When Cl substituting for S in TaMoS<sub>2</sub>Se<sub>2</sub> in P-6m2 (1 in 8) is calculated with r2SCAN+D3(BJ), the density of states within about 0.4 eV of the Fermi level is 0.264 states/eV per atom.
When half-Heusler ZrCoBi is calculated with DFT-PBE, the computed widest gap near the Fermi level is 0.986 eV and the computed gap between filled and empty levels is 0.986 eV.
We ran DFT-r2SCAN on TeMoO<sub>6</sub> in P4/mmm (remark: doubtful) and found that its hole mass (harmonic mean over directions) is 1.383 m_e.
When Hg<sub>2</sub>ZnTe<sub>3</sub> in Imm2 is calculated with DFT-r2SCAN (remark: doubtful: the gap is so narrow that the bands may be inverted), the mean electron mass is 0.02 m_e.